{"compound": "B5N4P", "space_group": "Imm2", "system": "C substitutional on N (site 2 of 2), 1 in every 20 substituted", "method": "PBEsol", "substitutional energy [eV]": 1.7}
{"compound": "BaPd2Al", "space_group": "R-3m", "system": "Zn substitutional on Al, 1 in every 8 substituted", "method": "PBEsol", "substitutional energy [eV]": 0.6}
{"compound": "InAl4BAs6", "space_group": "P3m1", "system": "Ti substitutional on In, 1 in every 4 substituted", "method": "r2SCAN", "remark": "doubtful", "substitutional energy [eV]": -0.4}
{"compound": "TiAl2", "space_group": "Cmmm", "system": "As substituting for Al (site 3 of 3), 1 in 24", "method": "r2SCAN", "substitutional energy [eV]": 0.1}
{"compound": "Na", "space_group": "Im-3m", "system": "Cd substituting for Na, 1 in 32", "method": "HSE06", "substitutional energy [eV]": 0.0}
{"compound": "body-centered cubic gold", "system": "Sn at a substitutional site, 1 in every 54 substituted", "method": "HSE06", "substitutional energy [eV]": -0.1}
{"compound": "Rh3AuZn4", "space_group": "Pmmm", "system": "Ni substitutional on Zn (next to 4 Au and 4 Rh), 1 in every 16 substituted", "method": "PBEsol", "substitutional energy [eV]": 1.2}
{"compound": "W2Mo2S7Te", "space_group": "Pm", "system": "Br substitutional on Te, 1 in every 4 substituted", "method": "PET-OMat-S+D3(BJ) (machine-learned potential)", "substitutional energy [eV]": -0.2}
{"compound": "platinum monoboride", "space_group": "R-3m", "system": "Ni substitutional on Pt, 1 in every 14 substituted", "method": "r2SCAN+rVV10", "substitutional energy [eV]": 0.3}
{"compound": "Ti4N2PSb", "space_group": "P-6m2", "system": "C substitutional on P, 1 in every 4 substituted", "method": "r2SCAN+rVV10", "substitutional energy [eV]": 2.2}
{"compound": "D022 TaAl3", "space_group": "I4/mmm", "system": "Au substituting for Ta, 1 in 9", "method": "PBEsol", "substitutional energy [eV]": 1.4}
{"compound": "SnGe3O8", "space_group": "C2", "system": "Bi substituting for Ge (site 2 of 2), 1 in 6", "method": "PET-OMat-S+D3(BJ) (machine-learned potential)", "substitutional energy [eV]": 3.3}